First-principles data

formula, functional, ρ [g/cc], decomposition energy (negative if stable) [meV atom⁻¹], cohesive energy (E_coh) [eV/atom], DOS at the Fermi level [per eV per atom]
Cu3Au-type PtNi₃, r²SCAN, 12.96, -10, 5.00, 1.29